First-principles data

r²SCAN predicts that orthorhombic BaGa$_{2}$O$_{4}$ in No. 36 has a calculated band gap of 3.9 eV.